crystal, symmetry, functional, remark, ΔH_f [eV/atom], lab value
TaMoZnPt, Pmmm, DFT (r2SCAN), -, -0.29, -
HfZnAl2, I4/mmm, BEEF-vdW, -, -0.23, -
CsLuS2, P6_3/mmc, DFT (r2SCAN), -, -2.11, -
CdIr2Ge2, I4/mmm, hybrid DFT (HSE06), -, -0.22, -
NaBaTeF, P4/nmm, DFT (r2SCAN), -, -2.52, -
Zn3GaAlO6, R3m, r²SCAN+D4, -, -2.07, -
Na2RbRhCl6, R3, mBEEF, doubtful: it includes the strain energy of another functional's geometry, -1.59, -
TiVB4, P6/mmm, OFR2, -, -0.90, -
ordered Ba0.5Sr0.5TiN2, I-4, DFT (PBEsol), -, -1.34, -
ordered In0.75Al0.25P0.25Sb0.75, R3m, mBEEF, -, -0.23, -
ordered In0.8Ga0.2As, R3m, hybrid DFT (HSE06), doubtful: it includes the strain energy of another functional's geometry, -0.36, -
PbCdSSe, P6_3mc, AM05, -, -0.42, -
AgGaS2, R-3m, DFT (PBEsol), -, -0.40, "AgGaS2 (I-42d): formation enthalpy -302.8 kJ/mol, or -0.7846 eV/atom (298 K, EMF)"
WTiNb2C4, Pmm2, hybrid DFT (HSE06), doubtful: it includes the strain energy of another functional's geometry, -0.18, -
Fe6Sn3Si2Ge, Immm, DFT (r2SCAN), -, 0.44, -
ordered HgTe0.75S0.25, P-43m, PET-OMat-S+D3(BJ) (machine-learned potential), -, -0.10, -
MoRu2IrAl2, I4mm, optPBE-vdW, -, -0.57, -
HfZrTiN3, P3m1, DFT (PBEsol), -, -1.88, -
Ca4SnN4, P-1, r²SCAN+rVV10, -, -0.95, -
Cs3Au2I, Immm, hybrid DFT (HSE06), -, -0.75, -
InBiSbTe, P-1, hybrid DFT (HSE06), doubtful: it includes the strain energy of another functional's geometry, -0.13, -
In2Ga2P3Bi, Cmm2, DFT (PBEsol), -, -0.12, -
La2S3, Pnma, hybrid DFT (HSE06), -, -2.44, formation enthalpy -1287 kJ/mol (orthorhombic)
Sb2SnSe5, P1, rev-vdW-DF2, doubtful: it includes the strain energy of another functional's geometry, -0.16, -
Ag2HfAs2, P-3m1, hybrid DFT (HSE06), doubtful: it includes the strain energy of another functional's geometry, -0.40, -
Ag2CdSnSTe3, Cm, rev-vdW-DF2, doubtful: it includes the strain energy of another functional's geometry, -0.20, -
KHf2N3, P-3m1, DFT (PBEsol), -, -1.56, -
Bi2RuAlO6, R-3, MACE-MPA-0 (machine-learned potential), -, -1.61, -
BaSr2O3, Immm, MACE-MPA-0 (machine-learned potential), -, -2.75, -
La3P2Se, Immm, hybrid DFT (HSE06), -, -2.01, -
V2Co3Ni, Cmmm, DFT (LDA), -, -0.24, -
ordered ZrAgAl0.25Ga0.75, Imm2, r²SCAN+SOC, doubtful: it includes the strain energy of another functional's geometry, -0.36, -